{"compound": "Ca2H3Br", "space_group": "P-3m1", "method": "DD-r²SCANH with spin-orbit coupling", "difference between the lowest direct and fundamental band gaps (E_dir − E_g) in DD-r2SCANH [eV]": 0.29}
{"compound": "cadmium beryllium telluride CdBe4Te5", "space_group": "I-4", "method": "DD-r²SCANH with spin-orbit coupling", "difference between the lowest direct and fundamental band gaps (E_dir − E_g) in DD-r2SCANH [eV]": 0.67}
{"compound": "Na2ZnGeS4", "space_group": "I-4", "method": "DD-r²SCANH with spin-orbit coupling", "difference between the lowest direct and fundamental band gaps (E_dir − E_g) in DD-r2SCANH [eV]": 0.00}
{"compound": "Ag3AsSe3", "space_group": "R3c", "method": "DD-r²SCANH with spin-orbit coupling", "difference between the lowest direct and fundamental band gaps (E_dir − E_g) in DD-r2SCANH [eV]": 0.48}
{"compound": "enargite-type copper selenophosphate", "method": "DD-r²SCANH with spin-orbit coupling", "difference between the lowest direct and fundamental band gaps (E_dir − E_g) in DD-r2SCANH [eV]": 0.00}
{"compound": "vanadium molybdenum oxide V2MoO8", "space_group": "Cmm2", "method": "DD-r²SCANH with spin-orbit coupling", "difference between the lowest direct and fundamental band gaps (E_dir − E_g) in DD-r2SCANH [eV]": 0.49}
{"compound": "Bi2P4O13", "space_group": "C2/c", "method": "DD-r²SCANH with spin-orbit coupling", "difference between the lowest direct and fundamental band gaps (E_dir − E_g) in DD-r2SCANH [eV]": 0.00}
{"compound": "potassium niobium fluoride K2Nb3F9", "space_group": "P-1", "method": "DD-r²SCANH with spin-orbit coupling", "difference between the lowest direct and fundamental band gaps (E_dir − E_g) in DD-r2SCANH [eV]": 0.00}
{"compound": "thallium arsenic selenide", "space_group": "R3m", "method": "DD-r²SCANH with spin-orbit coupling", "difference between the lowest direct and fundamental band gaps (E_dir − E_g) in DD-r2SCANH [eV]": 0.00}
{"compound": "Zn3Mo2O9", "space_group": "P21/m", "method": "DD-r²SCANH with spin-orbit coupling", "difference between the lowest direct and fundamental band gaps (E_dir − E_g) in DD-r2SCANH [eV]": 0.07}
{"compound": "calcium tantalum oxide Ca4Ta2O9", "space_group": "P-3c1", "method": "DD-r²SCANH with spin-orbit coupling", "difference between the lowest direct and fundamental band gaps (E_dir − E_g) in DD-r2SCANH [eV]": 0.00}
{"compound": "Sr2HoTaO6", "space_group": "Fm-3m", "method": "DD-r²SCANH", "remark": "4f levels left out", "difference between the lowest direct and fundamental band gaps (E_dir − E_g) in DD-r2SCANH [eV]": 0.00}